SnTi$_{3}$Te$_{8}$ (P$\bar{4}$, tetragonal) by SevenNet-0 (machine-learned potential) (remark: doubtful: it relaxed to a cell whose proportions differ from the given one's by over 8%; without LO-TO splitting) => highest optical phonon frequency at Γ 170 cm⁻¹
SSeTeZn₃ (Imm2, #44) by optB88-vdW => conduction-band effective mass 0.11 mₑ
Si$_{4}$CGe$_{3}$ (Amm2, orthorhombic), uniaxial [100] strain of -1.5% by GGA-PBEsol => calculated energy band gap 0.0 eV
Pb$_{3}$ZrNb$_{2}$O$_{9}$ (P4mm, tetragonal), uniaxial ε_[001] = +1.6%, ε$_{⊥}$ = 0 by GGA-PBEsol => N(E) within ~0.4 eV of E$_{F}$ 0.293 states/eV per atom, elastic strain energy 2.832 meV atom⁻¹, axial stress under uniaxial loading (tensile positive) 3.988 GPa
PtSi (P213) by LAK => N(E) within ~0.2 eV of E$_{F}$ 0.171 states/eV per atom
BP (P63/mmc) by GFN1-xTB (tight binding) => energy difference ΔE with respect to the zincblende phase 516.2 meV atom⁻¹
ordered Os$_{2}$Al$_{0.5}$Ga$_{0.5}$O$_{4}$ (F$\bar{4}$3m, cubic) by GGA-PBEsol => heat of formation -0.7 eV/atom
Ga2Al2N3As (P3m1), +3.6% shear strain between [0001] and [1-100] by GGA-PBE => elastic strain energy 2.965 meV atom⁻¹, τ$_{shear}$ 1.902 GPa
Li$_{2}$PbNAs (P4/mmm, tetragonal), ε$_{biax}$ = +1% in the (001) plane by GGA-PBE => N(E) within ~0.2 eV of E$_{F}$ 0.594 states/eV per atom, elastic strain energy 1.164 meV atom⁻¹, mean in-plane normal stress in the tension-positive convention 1.308 GPa
TiTaCo$_{8}$Cu$_{2}$ (R3m, rhombohedral), uniaxial ε_[0001] = -3%, ε$_{⊥}$ = 0 by GGA-PBE => N(E) within ~0.4 eV of E$_{F}$ 1.213 states/eV per atom, spin polarisation in the vicinity of the Fermi level -46.06 %, largest on-site spin moment 0.989 μ_B
Cu$_{2}$CdSnO$_{4}$ (P$\bar{3}$m1, trigonal), ε$_{biax}$ = +1.5% in the (0001) plane by HSE => total magnetic moment per atom 0.1 μB/atom
NiZnVO4 (Cmcm) by PBE+U => largest on-site spin moment 1.790 μ_B
HfZr2Se6 (C2/m) by PBE+D3(BJ) => cell volume per atom 24 Å³ per atom
ordered Ge$_{0.75}$Si$_{0.25}$ (R3m, rhombohedral), ε$_{biax}$ = -3% in the (10$\bar{1}$0) plane by r²SCAN (remark: without LO-TO splitting) => highest optical phonon frequency at Γ 429 cm⁻¹
FePtNi6 (P4/mmm) by GGA-PBE => total magnetic moment per atom 0.9 μB/atom
Sc$_{2}$In$_{3}$Al$_{2}$N$_{7}$ (R3m, rhombohedral) by GGA-PBEsol => conduction-band effective mass 0.52 mₑ